Computed values

F6MnSn (space group R-3) was studied in r2SCAN+U, where its net magnetic moment equals 0.00 μB per atom. AgZn2GaSe4 (space group I-42m) was studied in r2SCAN, where its net magnetic moment equals 0.00 μB per atom. Within r2SCAN, half-Heusler RhSnTa is found to have a net magnetic moment of 0.00 μB per atom. gallium mononitride was studied in r2SCAN+rVV10, where its net magnetic moment equals 0.00 μB per atom. Cu4MnS4 (space group P-43m) was studied in r2SCAN, where its net magnetic moment equals 0.33 μB per atom. Within r2SCAN, strontium disulfide (space group I4/mcm) is found to have a net magnetic moment of 0.00 μB per atom. Within r2SCAN, pyrite-type MnTe2 (space group Pa-3) is found to have a net magnetic moment of 0.00 μB per atom. Within optB86b-vdW, As2Sb4Se3 (space group P-3m1) is found to have a net magnetic moment of 0.00 μB per atom. ordered Mg0.8Cd0.2S (space group R3m) was studied in HSE06, where its net magnetic moment equals 0.00 μB per atom. Within r2SCAN+rVV10, InKSe2 (space group I4/mcm) is found to have a net magnetic moment of 0.00 μB per atom. Mn2TiGa (space group P4/mmm) was studied in r2SCAN, where its net magnetic moment equals 0.89 μB per atom. Within rev-vdW-DF2, Bi3S2Se (space group P-3m1) is found to have a net magnetic moment of 0.00 μB per atom. rock-salt scandium monoselenide was studied in r2SCAN, where its net magnetic moment equals 0.00 μB per atom. rock-salt lithium chloride was studied in r2SCAN, where its net magnetic moment equals 0.00 μB per atom. CuMn2O24P6V3 (space group P1) was studied in HSE06 (remark: the magnetic order is undecided), where its net magnetic moment equals 0.00 μB per atom. Within r2SCAN, orthorhombic beryllium silicon nitride is found to have a net magnetic moment of 0.00 μB per atom. As2Se5 (space group Fdd2) was studied in r2SCAN+rVV10, where its net magnetic moment equals 0.00 μB per atom. CaV4O9 (space group P4/n) was studied in r2SCAN+U+rVV10 (remark: the magnetic order is undecided), where its net magnetic moment equals 0.00 μB per atom. Within r2SCAN+rVV10, Suzuki-type Br8Li6Mg is found to have a net magnetic moment of 0.00 μB per atom. CIrV2 (space group P63/mmc) was studied in r2SCAN, where its net magnetic moment equals 0.00 μB per atom. cubic double perovskite strontium aluminum tantalate was studied in r2SCAN, where its net magnetic moment equals 0.00 μB per atom. Within rev-vdW-DF2, rhombohedral elemental antimony (space group R-3m) is found to have a net magnetic moment of 0.00 μB per atom. beta-Mg24Y5 was studied in r2SCAN (remark: the magnetic order is undecided), where its net magnetic moment equals 0.02 μB per atom. Within r2SCAN+rVV10, I4NaSb (space group P2/c) is found to have a net magnetic moment of 0.00 μB per atom. Within r2SCAN, Hf3MoZn2 (space group Cmmm) is found to have a net magnetic moment of 0.00 μB per atom. Within r2SCANh, O7V3Zn (space group Pnma) (remark: the magnetic order is undecided) is found to have a net magnetic moment of 0.27 μB per atom. Within r2SCAN, gamma-Na2BeF4 (space group Pnma) is found to have a net magnetic moment of 0.00 μB per atom. calcium pyrotantalate (space group P21) was studied in r2SCAN, where its net magnetic moment equals 0.00 μB per atom. Within r2SCAN, Ag6As2Ba (space group P4/mmm) is found to have a net magnetic moment of 0.00 μB per atom. fluorite uranous oxide was studied in r2SCAN, where its net magnetic moment equals 0.00 μB per atom. monoclinic AlGaO3 was studied in r2SCAN, where its net magnetic moment equals 0.00 μB per atom. Within PBEsol, Cu8Rh (space group I4/mmm) is found to have a net magnetic moment of 0.00 μB per atom.